First-principles data

Within DFT-r2SCAN, A-site-ordered perovskite YCu$_{3}$Cr$_{4}$O$_{12}$ is found to have an energy of the first peak relative to the first inflection point of 2.3 eV.